Compound; Case; Functional; Remark; Shortest bond from adsorbate P to surface Ga [angstrom]; Largest change in P-H bond length on adsorption [angstrom]
PH3 adsorbed on GaN(0001), with H on three in four of the top Ga atoms; coverage 0.95 per nm², intact; r²SCAN+rVV10; the slab has an unscreened polarization field; 2.47; -0.016